Computed values

tetragonal GaAl4P2As3 (I-4m2) by r²SCAN+D3(BJ) => directionally averaged hole effective mass (harmonic mean) 0.283 mₑ
rhombohedral KPF6 (R-3) by r2SCAN meta-GGA => directionally averaged hole effective mass (harmonic mean) 6.718 mₑ